First-principles data

CaGe2Sn3O6 (Cm, #8) by PBEsol (remark: doubtful: the cell and its end members may not have kept one structure) → enthalpy of mixing ΔH_mix from the P4mm end members CaSnO2 and GeSnO2 -19.00 meV per atom
Ca2GeSn3O6 (Cm, #8) by PBEsol (remark: doubtful: the cell and its end members may not have kept one structure) → enthalpy of mixing ΔH_mix from the P4mm end members CaSnO2 and GeSnO2 -23.20 meV per atom